First-principles data

Formula  Space group  System  Theory  Result
(1 1 0) InRbS₂ surface  I4̄2d, No. 122  slab thickness = 10.4 Å  PBEsol  mean distance to the nearest neighbour 2.619 Å; distance between the film's outermost nuclei 9.115 Å; shortest distance between two atoms 2.310 Å
ZnTe  F-43m  (110) surface, 13.1 Å film  PBE  mean distance to the nearest neighbour 2.634 Å; distance between the film's outermost nuclei 11.31 Å; shortest distance between two atoms 2.609 Å
(1 1 0) MoTaW surface  I4mm, No. 107  slab thickness = 4.5 Å  PBEsol  mean distance to the nearest neighbour 2.569 Å; distance between the film's outermost nuclei 2.154 Å; shortest distance between two atoms 2.524 Å
Ti4CoAlN2  P-6m2  (11-20) surface, 7.3 Å film  PBEsol  mean distance to the nearest neighbour 2.129 Å; distance between the film's outermost nuclei 5.889 Å; shortest distance between two atoms 1.927 Å
Al₄Sr  -  (100)-cut slab, thickness ~9 Å, La replacing the outermost Sr atoms  PBEsol  mean distance to the nearest neighbour 2.791 Å; height between the outermost atoms 6.922 Å; distance from a replaced site to the nearest atom of the rest of the film 3.257 Å
(0 0 1) B31 NiSi surface  -  slab thickness = 11.3 Å  PBE  mean distance to the nearest neighbour 2.284 Å; distance between the film's outermost nuclei 9.934 Å; shortest distance between two atoms 2.259 Å
rock-salt ScP  Fm-3m  (001) surface, 10.5 Å film  PBEsol  mean distance to the nearest neighbour 2.591 Å; distance between the film's outermost nuclei 8.045 Å; shortest distance between two atoms 2.553 Å
LuGa3  Pm-3m  (111) surface, 12.0 Å film  r2SCAN  mean distance to the nearest neighbour 2.875 Å; distance between the film's outermost nuclei 9.876 Å; shortest distance between two atoms 2.792 Å
(112̄0) PbSb₂Sn surface  R3m, No. 160  slab thickness = 6.2 Å  LDA  mean distance to the nearest neighbour 2.950 Å; distance between the film's outermost nuclei 4.500 Å; shortest distance between two atoms 2.883 Å
(112̄0) BaCu₂Ga surface  R3̄m, No. 166  slab thickness = 6.5 Å  PBE  mean distance to the nearest neighbour 2.678 Å; distance between the film's outermost nuclei 4.883 Å; shortest distance between two atoms 2.457 Å
RuPtAuCu  Pmm2  (110) surface, 4.5 Å film  PBE  mean distance to the nearest neighbour 2.597 Å; distance between the film's outermost nuclei 2.565 Å; shortest distance between two atoms 2.392 Å
NbAs2  C2/m  (100) surface, 8.1 Å film  LDA  mean distance to the nearest neighbour 2.597 Å; distance between the film's outermost nuclei 6.324 Å; shortest distance between two atoms 2.550 Å
(1 1 0) B₄Cr surface  Immm, No. 71  slab thickness = 7.3 Å  PBEsol  mean distance to the nearest neighbour 1.768 Å; distance between the film's outermost nuclei 5.551 Å; shortest distance between two atoms 1.641 Å
(1 1 0) FeRu surface  Pm3̄m, No. 221  slab thickness = 10.5 Å  PBE  mean distance to the nearest neighbour 2.526 Å; distance between the film's outermost nuclei 8.599 Å; shortest distance between two atoms 2.466 Å
(112̄0) GaN₂Sc surface  P3m1, No. 156  slab thickness = 10.1 Å  r2SCAN  mean distance to the nearest neighbour 1.951 Å; distance between the film's outermost nuclei 8.680 Å; shortest distance between two atoms 1.859 Å
(112̄0) Al₂AsP surface  P3m1, No. 156  slab thickness = 9.8 Å  LDA  mean distance to the nearest neighbour 2.353 Å; distance between the film's outermost nuclei 8.383 Å; shortest distance between two atoms 2.292 Å
(0 0 1) MoSi₆W₂ surface  C222, No. 21  slab thickness = 6.6 Å  PBEsol  mean distance to the nearest neighbour 2.520 Å; distance between the film's outermost nuclei 4.509 Å; shortest distance between two atoms 2.438 Å
(0 1 0) Ca₂O₄Pb surface  Pbam, No. 55  slab thickness = 19.8 Å  PBE  mean distance to the nearest neighbour 2.236 Å; distance between the film's outermost nuclei 18.63 Å; shortest distance between two atoms 2.147 Å
(112̄0) Li₅NaP₂ surface  P3m1, No. 156  slab thickness = 10.8 Å  PBEsol  mean distance to the nearest neighbour 2.514 Å; distance between the film's outermost nuclei 10.99 Å; shortest distance between two atoms 2.370 Å
(112̄0) N₂NbZr surface  P6̄m2, No. 187  slab thickness = 6.1 Å  PBE  mean distance to the nearest neighbour 2.100 Å; distance between the film's outermost nuclei 4.593 Å; shortest distance between two atoms 2.006 Å
(0 1 0) AsGa₃InPSb₂ surface  Cm, No. 8  slab thickness = 6.3 Å  PBEsol  mean distance to the nearest neighbour 2.473 Å; distance between the film's outermost nuclei 4.914 Å; shortest distance between two atoms 2.332 Å
zinc-blende GaN  F-43m  (110) surface, 11.1 Å film  PBEsol  mean distance to the nearest neighbour 1.913 Å; distance between the film's outermost nuclei 9.625 Å; shortest distance between two atoms 1.844 Å
(0 0 1) Hf₂N₃Ti surface  Immm, No. 71  slab thickness = 9.4 Å  PBEsol  mean distance to the nearest neighbour 2.131 Å; distance between the film's outermost nuclei 7.638 Å; shortest distance between two atoms 2.054 Å
(1 0 0) CoPdSi₂ surface  P2₁, No. 4  slab thickness = 9.3 Å  PBE  mean distance to the nearest neighbour 2.376 Å; distance between the film's outermost nuclei 7.720 Å; shortest distance between two atoms 2.301 Å
GaGe₂Te₂Tl  R3m, No. 160  two-dimensional structure, 1L  PBE+D3(BJ)  mean distance to the nearest neighbour 2.613 Å; height between the outermost atoms 8.715 Å; lattice constant a 4.156 Å
(0 1 0) GeO₄Zr surface  Cmmm, No. 65  slab thickness = 13.4 Å  r2SCAN  mean distance to the nearest neighbour 1.924 Å; distance between the film's outermost nuclei 12.72 Å; shortest distance between two atoms 1.840 Å
Ge₂SSe  P2₁/m, No. 11  two-dimensional structure, 2 layers thick  rVV10  mean distance to the nearest neighbour 2.508 Å; height between the outermost atoms 8.312 Å; mean spacing of the layers 5.622 Å
(112̄0) C₅Ge surface  P3m1, No. 156  slab thickness = 6.9 Å  r2SCAN  mean distance to the nearest neighbour 1.555 Å; distance between the film's outermost nuclei 6.715 Å; shortest distance between two atoms 1.374 Å
(0 0 1) gamma-NOTa surface  -  slab thickness = 12.8 Å  PBEsol  mean distance to the nearest neighbour 1.937 Å; distance between the film's outermost nuclei 11.09 Å; shortest distance between two atoms 1.871 Å
PbGe  F-43m  (110) surface, 11.4 Å film  PBE  mean distance to the nearest neighbour 2.777 Å; distance between the film's outermost nuclei 9.775 Å; shortest distance between two atoms 2.751 Å
(0 1 0) Al₂In₂N₃P surface  Cm, No. 8  slab thickness = 3.5 Å  PBEsol  mean distance to the nearest neighbour 1.918 Å; distance between the film's outermost nuclei 3.127 Å; shortest distance between two atoms 1.776 Å
(112̄0) AsGa₃P₂ surface  P3m1, No. 156  slab thickness = 5.8 Å  PBEsol  mean distance to the nearest neighbour 2.355 Å; distance between the film's outermost nuclei 4.532 Å; shortest distance between two atoms 2.318 Å